DFT results

DFT (r2SCAN) predicts that Ta2V3Ir intermetallic (space group P6_3/mmc) has an unscreened plasma energy of the conduction electrons of 3.16 eV, a minimum unscreened plasma energy over polarizations of 2.58 eV, a lowest plasmon energy of 19.87 eV, a total solar absorptance of an opaque surface of 39 %, a T_vis of a 10 nm film of 13 % and a width of the photon-energy range with hyperbolic dispersion of 0.00 eV.

DFT (r2SCAN) gives the technetium hydride Tc2H (space group P-3m1) an unscreened plasma energy of the conduction electrons of 6.46 eV, a minimum unscreened plasma energy over polarizations of 6.33 eV, a lowest plasmon energy of 8.42 eV, a total solar absorptance of an opaque surface of 38 %, a T_vis of a 10 nm film of 10 % and a width of the photon-energy range with hyperbolic dispersion of 0.00 eV.

DFT (r2SCAN) predicts that the yttrium germanide YGe (space group Pnma) has an unscreened plasma energy of the conduction electrons of 3.68 eV, a minimum unscreened plasma energy over polarizations of 2.17 eV, a lowest plasmon energy of 15.11 eV, a total solar absorptance of an opaque surface of 52 %, a T_vis of a 10 nm film of 28 % and a width of the photon-energy range with hyperbolic dispersion of 0.25 eV.

DFT (r2SCAN) predicts that AgSn5 intermetallic (space group Cmmm) has an unscreened plasma energy of the conduction electrons of 8.04 eV, a minimum unscreened plasma energy over polarizations of 6.87 eV, a lowest plasmon energy of 12.72 eV, a LSPR quality factor −ε′/ε″ (λ = 633 nm) of 1.3, a total solar absorptance of an opaque surface of 17 % and a T_vis of a 10 nm film of 12 %.

DFT (r2SCAN) predicts that YPd3Al9 (space group R32) has an unscreened plasma energy of the conduction electrons of 3.51 eV, a minimum unscreened plasma energy over polarizations of 3.30 eV, a lowest plasmon energy of 15.67 eV, a total solar absorptance of an opaque surface of 47 %, a T_vis of a 10 nm film of 20 % and a width of the photon-energy range with hyperbolic dispersion of 0.00 eV.

DFT (r2SCAN) predicts that NiCuZnGa intermetallic (space group F-43m) has an unscreened plasma energy of the conduction electrons of 8.11 eV, a lowest plasmon energy of 14.38 eV, a LSPR quality factor −ε′/ε″ (λ = 633 nm) of 0.50, a total solar absorptance of an opaque surface of 31 %, a T_vis of a 10 nm film of 49 % and an absorptive part ε_2 of the interband dielectric function averaged from 800 to 2500 nm of 3.0.

r2SCAN+rVV10 predicts that the barium strontium rhodium silicide BaSrRh2Si2 (space group P4mm) has an unscreened plasma energy of the conduction electrons of 2.80 eV, a minimum unscreened plasma energy over polarizations of 2.63 eV, a lowest plasmon energy of 10.99 eV, a total solar absorptance of an opaque surface of 52 %, a T_vis of a 10 nm film of 43 % and a width of the photon-energy range with hyperbolic dispersion of 0.00 eV.

DFT (r2SCAN) predicts that the lanthanum rhodium aluminum germanide La3RhAl3Ge2 (space group P-62m) has an unscreened plasma energy of the conduction electrons of 2.45 eV, a minimum unscreened plasma energy over polarizations of 2.21 eV, a lowest plasmon energy of 13.97 eV, a total solar absorptance of an opaque surface of 49 %, a T_vis of a 10 nm film of 19 % and a width of the photon-energy range with hyperbolic dispersion of 0.00 eV.